Calculated properties

rev-vdW-DF2 run on Q³ α-cristobalite SiO2(101) surface (4.9 SiOH nm⁻²), band of the O-H stretch of OH bonded to Si (one mode per cell) at the reacting site before the step O-SiMe3* + ZnEt2 → O-ZnEt* + SiMe3Et (earlier: SiMe3(NMe2) binds at O-H and loses NMe2 as HNMe2), 1.6 nm² supercell finished: ⟨d⟩ of the stretching bonds = 0.974 Å